Calculated properties

Formula; Space group; Theory; Result
Pt4Mg2SrGe4; I-42m; r2SCAN; "magnitude of the Mg quadrupole coupling constant 14.6 MHz; highest zero-field quadrupole resonance frequency of the Mg nuclei 3.90 MHz; electric field gradient Vzz at Ge -15.1 ×10²¹ V/m²; electric field gradient asymmetry η at the germanium nucleus 0.40; magnitude of the Ge quadrupole coupling constant 71.6 MHz; highest zero-field quadrupole resonance frequency of the Ge nuclei 11.8 MHz"
AlGdO3 perovskite; -; r2SCAN; "magnitude of the Al quadrupole coupling constant 0.590 MHz; highest zero-field quadrupole resonance frequency of the Al nuclei 0.157 MHz"
Ti2Zr; Cmcm; r2SCAN; "magnitude of the Ti quadrupole coupling constant 8.80 MHz; highest zero-field quadrupole resonance frequency of the Ti nuclei 1.88 MHz"
AuPdRhY; Pmmm; r2SCAN; "magnitude of the Pd quadrupole coupling constant 137 MHz; highest zero-field quadrupole resonance frequency of the Pd nuclei 41.1 MHz"